Q: What does r²SCAN+rVV10 give for As1 K1 Zn1 (space group P-6m2) (at 300 K)?
A: The cubic forces at classical thermal displacements percent of harmonic is 22, the four phonon percent of heat carrying phonons scattering is 14 and the tunnelling percent of conductivity is 1.

Q: What does r²SCAN+rVV10 give for Ca3 S8 Sr3 Ti1 (space group R-3m) (at 300 K)?
A: The lattice thermal conductivity (a) is 3.5 W/(m K), the lattice thermal conductivity (b) is 3.5 W/(m K) and the lattice thermal conductivity (c) is 4.7 W/(m K).

Q: What does r²SCAN+rVV10 give for EuI2 (space group Pnma)?
A: The rms displacement at 298 K (Eu, a) is 0.139 Å, the rms displacement at 298 K (Eu, b) is 0.135 Å, the rms displacement at 298 K (Eu, c) is 0.134 Å, the rms displacement at 298 K (I, a) is 0.133 Å, the rms displacement at 298 K (I, b) is 0.149 Å and the rms displacement at 298 K (I, c) is 0.130 Å.

Task: estimate the HSE06 with spin–orbit coupling result for electron carriers in ordered Cd0.2Zn0.8Se (space group R3m).
Answer: Seebeck coefficient at 600 K (doping 1e+18 per cm³) -325 μV/K, Seebeck coefficient at 600 K (doping 1e+19 per cm³) -147 μV/K and Seebeck coefficient at 600 K (doping 1e+20 per cm³) -43 μV/K

Q: What does r2SCAN give for Ca2RhHfO6 (space group P21/c)?
A: The rms displacement at 298 K (Hf, a) is 0.058 Å, the rms displacement at 298 K (Hf, b) is 0.055 Å, the rms displacement at 298 K (Hf, c) is 0.057 Å, the rms displacement at 298 K (O, a) is 0.079 Å, the rms displacement at 298 K (O, b) is 0.079 Å and the rms displacement at 298 K (O, c) is 0.080 Å.

Task: estimate the r²SCAN and r²SCAN+rVV10 result for Ag2 K1 S4 Sb1 (space group I-42m).
Answer: largest Pockels coefficient 6.22 pm/V, largest n3r 90.3 pm/V and largest n3r over the permittivity along the field 9.22 pm/V

Task: estimate the HSE06 with spin–orbit coupling result for hole transport in As1 Au3 S3 (space group R3c).
Answer: Seebeck coefficient at 300 K (doping 1e+18 per cm³) 514 μV/K, Seebeck coefficient at 300 K (doping 1e+19 per cm³) 318 μV/K, Seebeck coefficient at 300 K (doping 1e+20 per cm³) 146 μV/K and Seebeck coefficient at 300 K (doping 1e+21 per cm³) 64 μV/K

Q: What does HSE06 with spin–orbit coupling give for electron carriers in C7H7MgNO6 (space group C2/c)?
A: The highest power factor over relaxation time (300 K) is 8.5 ×10¹⁰ W/(m K² s), the highest power factor over relaxation time (600 K) is 13 ×10¹⁰ W/(m K² s) and the highest power factor over relaxation time (900 K) is 14 ×10¹⁰ W/(m K² s).

Q: What does HSE06 with spin–orbit coupling give for electron carriers in ordered CdTe0.5S0.5 (space group P-4m2)?
A: The Seebeck coefficient at 900 K (doping 1e+18 per cm³) is -385 μV/K, the Seebeck coefficient at 900 K (doping 1e+19 per cm³) is -199 μV/K and the Seebeck coefficient at 900 K (doping 1e+20 per cm³) is -71 μV/K.

Q: What does r2SCAN give for ScVO4 (scandium vanadate) (space group Cmcm) (at 600 K)?
A: The median free path (heat carriers) is 12 nm, the median speed (heat carriers) is 3.4 km/s and the median lifetime (heat carriers) is 3.5 ps.

Task: estimate the r2SCAN result for Ta12NbO33 (space group C2) (remark: has imaginary modes).
Answer: most imaginary phonon frequency -98 cm-1

Task: estimate the r²SCAN+rVV10 and r²SCAN result for Ag2 Se3 Si1 (space group Cc).
Answer: elastic constant (C11) 45.2 GPa, elastic constant (C12) 24.1 GPa, elastic constant (C13) 21.4 GPa, elastic constant (C22) 94.9 GPa, elastic constant (C23) 46.4 GPa and elastic constant (C33) 84.9 GPa

Task: estimate the r2SCAN result for Ca3 Ga2 N4 (space group C2/m) (at 300 K).
Answer: cubic forces at classical thermal displacements percent of harmonic 17, four phonon percent of heat carrying phonons scattering 4 and tunnelling percent of conductivity 3

Task: estimate the r2SCAN result for β-aluminium titanate.
Answer: rms displacement along one axis at 298 K (Al) 0.061 Å, rms displacement along one axis at 298 K (Ti) 0.056 Å and rms displacement along one axis at 298 K (O) 0.070 Å

Task: estimate the HSE06 with spin–orbit coupling result for hole transport in Ag2 O6 Te1 Zn2 (space group C2/m).
Answer: Seebeck coefficient at 900 K (doping 1e+18 per cm³) 735 μV/K, Seebeck coefficient at 900 K (doping 1e+19 per cm³) 536 μV/K, Seebeck coefficient at 900 K (doping 1e+20 per cm³) 339 μV/K and Seebeck coefficient at 900 K (doping 1e+21 per cm³) 148 μV/K

Q: What does r2SCAN give for Pr4 S12 Si3 (space group R3c)?
A: The elastic constant (C11) is 80.5 GPa, the elastic constant (C12) is 52.0 GPa, the elastic constant (C13) is 39.4 GPa, the elastic constant (C33) is 108 GPa, the elastic constant (C44) is 24.6 GPa and the elastic constant (C14) is 4.9 GPa.

Task: estimate the r2SCAN result for Mg15ZnO16 (space group P4/mmm) (at 300 K).
Answer: lattice thermal conductivity within one 100 nm grain (a) 14 W/(m K), lattice thermal conductivity within one 100 nm grain (b) 14 W/(m K) and lattice thermal conductivity within one 100 nm grain (c) 13 W/(m K)

Task: estimate the r²SCAN+U and HSE06 result for C2 Mg1 Mn1 O6 (space group R-3).
Answer: strongest infrared line 1424 cm-1, strongest infrared line's intensity 5610 km/mol, total infrared intensity 7574 km/mol and highest polar longitudinal frequency 1589 cm-1

Task: estimate the HSE06 with spin–orbit coupling result for electrons in CsLi(NH2)2 (space group P6222).
Answer: highest power factor over relaxation time (300 K) 2.8 ×10¹⁰ W/(m K² s), highest power factor over relaxation time (600 K) 7.6 ×10¹⁰ W/(m K² s) and highest power factor over relaxation time (900 K) 14 ×10¹⁰ W/(m K² s)

Task: estimate the HSE06 with spin–orbit coupling result for CaCdSn (space group P-62m).
Answer: undoped conductivity over relaxation time (a, 300 K) 30 ×10¹⁸ per Ω m s, undoped conductivity over relaxation time (a, 600 K) 32 ×10¹⁸ per Ω m s, undoped conductivity over relaxation time (a, 900 K) 37 ×10¹⁸ per Ω m s, undoped conductivity over relaxation time (c, 300 K) 24 ×10¹⁸ per Ω m s, undoped conductivity over relaxation time (c, 600 K) 27 ×10¹⁸ per Ω m s and undoped conductivity over relaxation time (c, 900 K) 33 ×10¹⁸ per Ω m s

Q: What does r²SCAN with spin–orbit coupling give for ZnTe (zinc telluride) (space group Cmcm) (remark: The undoped crystal's own electrons and holes change the coefficient by 10 μV/K or more up to 10²¹ per cm³ at 300 K, up to 10²¹ at 600 K and up to 10²¹ at 900 K, and the second set's often at heavier doping and lower temperature too. Those values hang on the overlap, and on giving electrons and holes the same relaxation time. r2SCAN can close a real gap)?
A: The undoped Seebeck coefficient with scattering by density of states (300 K) is 7 μV/K, the undoped Seebeck coefficient with scattering by density of states (600 K) is 6 μV/K and the undoped Seebeck coefficient with scattering by density of states (900 K) is -1 μV/K.

Q: What does r²SCAN+U give for monazite-type lanthanum chromate(V)?
A: The mean on site force constant (La) is 151 N/m, the mean on site force constant (Cr) is 710 N/m and the mean on site force constant (O) is 222 N/m.

Q: What does r2SCAN give for In3AlP4 (space group P-43m)?
A: The mean linear thermal expansion (1000 K) is 5.6 ppm/K and the mean linear thermal expansion (1300 K) is 5.6 ppm/K.

Q: What does r²SCAN+U give for Ca2MnTiO6 (space group P21/c)?
A: The calculated band gap is 2.12 eV.

Task: estimate the r2SCAN result for YSF (yttrium sulfide fluoride) (space group R-3m).
Answer: highest phonon frequency 486 cm-1, mean phonon frequency 225 cm-1, Debye temperature of the mean phonon frequency 432 K, widest phonon gap 0 cm-1, zero point energy 41.9 meV/atom and isochoric specific heat at 298 K 0.478 J/(g K)

Q: What does HSE06 with spin–orbit coupling give for electron carriers in La5 N1 O2 S4 (space group C2/m)?
A: The highest power factor over relaxation time (300 K) is 3.6 ×10¹⁰ W/(m K² s), the highest power factor over relaxation time (600 K) is 8.5 ×10¹⁰ W/(m K² s) and the highest power factor over relaxation time (900 K) is 13 ×10¹⁰ W/(m K² s).

Q: What does r2SCAN give for Cu6 S8 Ta1 V1 (space group P-4m2)?
A: The largest Pockels coefficient is 0.39 pm/V, the largest n3r is 6.22 pm/V and the largest n3r over the permittivity along the field is 0.94 pm/V.

Task: estimate the r²SCAN+rVV10 result for Sb2Se3 (antimony triselenide) (space group P21/m) (remark: has imaginary modes).
Answer: most imaginary phonon frequency -51 cm-1, highest phonon frequency 224 cm-1 and highest longitudinal phonon frequency at gamma 223 cm-1

Task: estimate the r2SCAN result for O6 Ru1 Sr4 (space group R-3c).
Answer: percent change of axes for 1 percent of volume (a) 0.38 and percent change of axes for 1 percent of volume (c) 0.25

Q: What does PBEsol on HSE06 bands with spin–orbit coupling give for electron carriers in ordered ZnTe0.75Se0.25 (space group P-43m)?
A: The highest phonon energy is 27 meV.

Task: estimate the r2SCAN result for WTe2 (tungsten telluride) (space group P-6m2) (remark: signs depend on the cell's orientation).
Answer: second-harmonic coefficient (d22) 7.00 pm/V

Q: What does r²SCAN+U give for La5 O12 W2 (space group C2/m)?
A: The net magnetic moment is 0.05 μB/atom.